Calculated properties

HfTiNb2N4 [Pmm2] ((001) biaxial strain, ε = -1.5%) was studied in PBEsol, where its d_max from Nb to its first coordination shell equals 2.262 Å and its strain perpendicular to the (001) plane equals 1.232 %.
Within PBEsol, NbTiV2Si4 [Pmmm] ((010) biaxial strain, ε = +2%) is found to have a d_max from Nb to its first coordination shell of 2.894 Å and a strain perpendicular to the (010) plane of -2.480 %.
aluminum niobate (AlNbO4) [Cmmm] ((001) biaxial strain, ε = -1%) was studied in PBE, where its d_max from Nb to its first coordination shell equals 1.996 Å and its strain perpendicular to the (001) plane equals 0.536 %.
Within r²SCAN, Y3NbO7 [Cmmm] (at 10 gigapascals) is found to have a d_max from Nb to its first coordination shell of 1.969 Å and a volumetric strain of -5.437 %.
Within r²SCAN, ZrNbN2 [Imma] (under uniaxial strain of +1% in the [100] direction) is found to have a d_max from Nb to its first coordination shell of 2.255 Å and a mean transverse normal strain of -0.301 %.
Within r²SCAN, HfNb3O8 [Immm] ((001) biaxial strain, ε = -2.4%) is found to have a d_max from Nb to its first coordination shell of 2.140 Å and a strain perpendicular to the (001) plane of 0.968 %.
niobium pentoxide (Nb2O5) [Cmmm] (under uniaxial strain of -1.2% in the [100] direction) was studied in PBE, where its d_max from Nb to its first coordination shell equals 2.267 Å and its mean transverse normal strain equals 0.386 %.
Ta2Cr3NbC6 [Pmmm] (under uniaxial strain of +0.75% in the [010] direction) was studied in PBEsol, where its d_max from Nb to its first coordination shell equals 2.167 Å and its mean transverse normal strain equals -0.097 %.
ordered Ta1.5Nb0.5O5 [Cm] ((100) biaxial strain, ε = +1.5%) was studied in PBEsol, where its d_max from Nb to its first coordination shell equals 2.259 Å and its strain perpendicular to the (100) plane equals -1.335 %.
NbWSi4 [Amm2] (+0.75% biaxial strain in the (010) plane) was studied in PBE, where its d_max from Nb to its first coordination shell equals 2.761 Å and its strain perpendicular to the (010) plane equals -0.694 %.
Li2TaNbO6 [C2/m] (+1.2% uniaxial strain along [100]) was studied in PBEsol, where its d_max from Nb to its first coordination shell equals 2.036 Å and its mean transverse normal strain equals -0.222 %.